Simulation summary

Compound  Symmetry  System  Functional  Remark  Result
C-substituted O site in an a-Ta2O5 stack with TiN(001) electrodes on both sides and 5.2 more O per square nanometre  -  site in the electrode's interface layer (interface 1), CN(Ta) = 1, CN(Ti) = 1, 8.6×10¹³ cm⁻²  LAK  one site in one model; the defect moves or rebonds away from this site  net Bader charge of the C atom -0.88 e
2H-WS2  P63/mmc, No. 194  C incorporated on the W sublattice  r2SCAN+rVV10  -  QTAIM charge of the C atom with the defect in the 0 charge state -0.58 e; QTAIM charge of the C atom with the defect in the -1 charge state -0.57 e
HfO2  Pca21  C on Hf's site  r2SCAN  -  QTAIM charge of the C atom with the defect in the +4 charge state 2.34 e; QTAIM charge of the C atom with the defect in the +3 charge state 2.33 e; QTAIM charge of the C atom with the defect in the 0 charge state 2.32 e; QTAIM charge of the C atom with the defect in the -2 charge state 1.19 e; QTAIM charge of the C atom with the defect in the -3 charge state 0.60 e
wurtzite AlN  P63mc, No. 186  C incorporated on the Al sublattice  r2SCAN  -  QTAIM charge of the C atom with the defect in the +1 charge state 1.01 e; QTAIM charge of the C atom with the defect in the 0 charge state 0.83 e; QTAIM charge of the C atom with the defect in the -1 charge state 0.19 e
clean (10-10) surface of GaN strained in-plane by +3.0%  -  neutral C atom on N's site, 1.40 nm² surface cell  r2SCAN+rVV10  -  Bader charge of the C atom (in the top atomic layer) -1.25 e; Bader charge of the C atom (in the second atomic layer) -1.57 e; Bader charge of the C atom (in the third atomic layer) -1.45 e; Bader charge of the C atom (in the fourth atomic layer) -1.63 e; Bader charge of the C atom (in the sixth atomic layer) -1.46 e
monoclinic As2Se3  P21/c  interstitial C  r2SCAN+rVV10  -  QTAIM charge of the C atom with the defect in the +2 charge state -0.82 e; QTAIM charge of the C atom with the defect in the 0 charge state -0.98 e; QTAIM charge of the C atom with the defect in the -1 charge state -0.99 e; QTAIM charge of the C atom with the defect in the -2 charge state -1.06 e
substrate-free 1L 2H-MoTe2 containing an intralayer C interstitial  -  -  HSE06  such sites, shapes and spins missed their lab check  Bader charge of the C atom in charge state -2 -0.94 e
zincblende BP  -  C incorporated on the B sublattice  r2SCAN  -  QTAIM charge of the C atom with the defect in the +1 charge state -1.50 e; QTAIM charge of the C atom with the defect in the 0 charge state -1.40 e
c-In2O3  -  C incorporated on the O sublattice  r2SCAN  -  QTAIM charge of the C atom with the defect in the +4 charge state 1.15 e
rhombohedral BaTiO3  -  C incorporated on the Ba sublattice  r2SCAN  -  QTAIM charge of the C atom with the defect in the +2 charge state 2.29 e; QTAIM charge of the C atom with the defect in the 0 charge state 1.13 e
CuAu-ordered GaAlAs2  -  C at an interstitial site, chemically ordered alloy  r2SCAN  -  QTAIM charge of the C atom with the defect in the +1 charge state -1.73 e; QTAIM charge of the C atom with the defect in the 0 charge state -1.78 e; QTAIM charge of the C atom with the defect in the -1 charge state -2.00 e; QTAIM charge of the C atom with the defect in the -2 charge state -2.02 e
substitutional C at the O site in an amorphous HfO2 stack between Ti3AlC(001) electrodes  -  site in the electrode's interface layer (interface 1), CN(Al) = 1, CN(Hf) = 2, 7.2×10¹³ cm⁻²  LAK  one site in one model; the defect moves or rebonds away from this site  net Bader charge of the C atom -2.70 e
rutile MgF2  P42/mnm, No. 136  C incorporated on the F sublattice  r2SCAN  this charge state isn't settled  QTAIM charge of the C atom with the defect in the +5 charge state 2.64 e; QTAIM charge of the C atom with the defect in the +3 charge state 1.33 e; QTAIM charge of the C atom with the defect in the +2 charge state 0.54 e; QTAIM charge of the C atom with the defect in the +1 charge state -0.16 e; QTAIM charge of the C atom with the defect in the 0 charge state -0.83 e; QTAIM charge of the C atom with the defect in the -1 charge state -1.53 e
zincblende InAs  -  C incorporated on the In sublattice  r2SCAN+rVV10  this charge state isn't settled  QTAIM charge of the C atom with the defect in the +1 charge state -0.77 e
2H-MoS2  -  C at an interstitial site  r2SCAN+rVV10  this charge state isn't settled  QTAIM charge of the C atom with the defect in the 0 charge state -1.02 e
Ge4 S1 Se3  P-1, No. 2  C incorporated on the Ge sublattice, atomically ordered alloy, substitution at the 2i Wyckoff site, 3 neighbouring Se atoms, average site–Se distance 2.55 Å  r2SCAN+rVV10  -  QTAIM charge of the C atom with the defect in the +2 charge state -0.62 e; QTAIM charge of the C atom with the defect in the +1 charge state -0.59 e; QTAIM charge of the C atom with the defect in the 0 charge state -0.49 e